First-principles data

DFT (PBEsol) predicts that HfCoPt2 (space group P4/mmm) has a bulk modulus of 244 GPa.

DFT (PBEsol) predicts that Cd substituting for Sn (site 2 of 3) in Mg4Pd2Sn5 (space group P2/m) (1 in 15) (remark: doubtful) has a substitution energy of 0.01 eV.

DFT (r2SCAN) gives monoclinic Tl3In3Ga2C6 (space group Pm) a mean distance from Ga to its 3 nearest neighbours of 2.120 Å and a mean distance from Tl to its 3 nearest neighbours of 2.323 Å.

hybrid DFT (HSE06) gives tetragonal ordered Sr0.5Ca0.5TiO3 (space group I-42m) a volume of 11.5 Å³/atom.